Computed values

| Compound | Case | Theory | Remark | pre-kick Bader charge of the kicked Ge [e] | Average net atomic charge (Bader) per Ge atom bonded to it before the recoil is applied [e] |
|---|---|---|---|---|---|
| pristine Ge(100) in the p(2×2) buckled-dimer reconstruction after an uptake of 3.1 HF nm⁻² | recoil ejection of GeF from the surface, outward momentum normal to the surface imparted to the entire GeF moiety, attached via 3 Ge–Ge bonds with its Ge lying 1.66 Å beneath the topmost atom, 1.28 nm² simulation cell, 0 K | r²SCAN | Bader's method divides the host's own bonds unreliably | 0.62 | 0.09 |